At the r²SCAN level, orthorhombic NaTlCa2F8 (Pmmm) shows a Tl–F nearest-neighbor distance of 2.21 Å, a Ca–F nearest-neighbor distance of 2.23 Å and a Na–F nearest-neighbor distance of 2.39 Å. At the r²SCAN level, tetragonal Mg2Rh5ZnAs2 (P4/mbm) shows a free-carrier plasma energy without interband screening of 3.60 eV, a lowest principal unscreened plasma frequency of 2.40 eV, a lowest plasmon energy of 18.40 eV, a −ε1/ε2 at 633 nm of 0.19, a total solar absorptance of an opaque surface of 42 % and a visible transmittance T_vis at a film thickness of 10 nm of 30 %. At the r²SCAN level, tetragonal Fe3IrPd12 (P4/mmm) shows a Fe–Pd nearest-neighbor distance of 2.72 Å, an Ir–Pd nearest-neighbor distance of 2.73 Å and a shortest Pd–Pd distance of 2.73 Å. According to r²SCAN, monoclinic Tl2Mg(SeO4)2·6H2O (P21/c) has a density of states effective mass for electrons of 1.3 m₀, an electron effective density of states (Nc) at room temperature of 3.5e+19 cm⁻³, an energy separation between the two lowest conduction bands of 0.00 eV, a hole effective mass mh* of 4.6 m₀, a mh* (DOS) of 6.1 m₀ and a VB effective density of states at room temperature of 3.7e+20 cm⁻³.